Calculated properties

| Crystal | System | Theory | Remark | Quadrupole coupling C_Q of ¹⁷O [MHz] |
|---|---|---|---|---|
| amorphous indium gallium zinc oxide with an atomic ratio of In:Ga:Zn = 2:3:1 | O atom (bonded to 1 In and 2 Ga at 1.90 to 2.10 Å), quenched, defect-free, sample ID 2 | HSE06 on r2SCAN geometries | such values missed their lab check; a learned potential made the glass | 4.03 |